We ran DFT-r2SCAN on an H atom (neighbours Zn at 1.65 Å (which has 3 O), Zn at 1.68 Å (4 O); nearest O at 2.56 and 2.68 Å) at an O vacancy holding one H (charge +1; as H on metal; the missing O was bonded to 1 In, 1 Ga and 2 Zn; nearest metals Zn at 1.7 Å, Zn at 1.9 Å, Ga at 2.2 Å, In at 2.5 Å and Zn at 3.1 Å) in underdense amorphous InGaZnO4 of density 4.75 g/cm³ (remark: such values missed their lab check, which had only other elements; a learned potential made the glass) and found that its C_Q(²H) is 0.074 MHz and its asymmetry parameter η of the electric field gradient tensor is 0.30.